Simulation summary

formula & symmetry & functional & electronic density of states at the Fermi level N(E_F) [per eV per atom] \\
\hline
tetragonal Y2AgAl8 & P4/mmm & r2SCAN meta-GGA & 0.34 \\
orthorhombic La5In2 & Ibam & r2SCAN meta-GGA & 0.95 \\
orthorhombic Ni5Pt6Ge & Immm & r2SCAN meta-GGA & 0.92 \\
tetragonal HfCrSi & P4/nmm & r2SCAN meta-GGA & 0.40 \\